{"formula": "bare W(110)", "case": "reaction MoCl5 → MoCl4* + Cl* at a full inhibitor layer of 1,2-ethanedithiol (bound by ethanedithiol → C2H5S2* + ½ H2; 3.4 per nm²), less one molecule per cell,, 1.48 nm² cell", "xc": "r2SCAN+rVV10", "remark": "not checked against measurements; an unconfirmed saddle; other bonds change too; the inhibitors move aside, over an unknown barrier", "transition-state energy referenced to the reactants at infinite separation [eV]": -5.54, "activation barrier from the adsorbed state [eV]": 0.17, "ΔE‡ shift of the TS level by the inhibitor (inhibited − uninhibited, best site on each) [eV]": 1.22}
{"formula": "amorphous WO3 with 4.1 OH per nm² (a model of tungsten's native oxide), carrying the product of Mo(C6H6)2 → Mo(C6H6)* + C6H6", "case": "reaction Mo(C6H6)* + H2 → MoH(C6H6·H)*, 1.46 nm² cell", "xc": "r2SCAN+rVV10", "remark": "not checked against measurements; a higher saddle may lie on the way; a lower path may exist; one patch of a glass that a learned potential made; the precursor's own reaction is doubtful; the reference surface relaxed to a lower form; the saddle may be that of another motion; the surface rearranged as it relaxed", "transition-state energy referenced to the reactants at infinite separation [eV]": 0.90}
{"formula": "bare TiN(100)", "case": "tricarbonyl(trimethylenemethane)ruthenium adsorbed on a full inhibitor layer of diethyl sulfide (bound by Et2S → C2H5S* + C2H5*; 2.2 per nm²), less one molecule per cell,, 1.78 nm² cell, gas at 10 Pa", "xc": "transition-state theory on optB88-vdW//r2SCAN+rVV10", "remark": "not checked against measurements; with estimated vibrations", "log10 of the equilibrium fractional coverage by the intact molecule at 250 °C, ignoring reactions": -3.9}
{"formula": "a-SiO₂ slab with 4.1 surface OH per nm²", "case": "bis(1-dimethylamino-2-propoxo)copper adsorbed on a full inhibitor layer of (dimethylamino)trimethylsilane (bound by SiMe3(NMe2) + H* → SiC3H9* + C2H7N; 2.8 per nm²), less one molecule per cell,, 1.45 nm² of surface per supercell", "xc": "r2SCAN+rVV10", "remark": "not checked against measurements; one patch of a glass that a learned potential made; the slab has a lower form", "non-dissociative adsorption energy (negative if bound) [eV]": -1.11}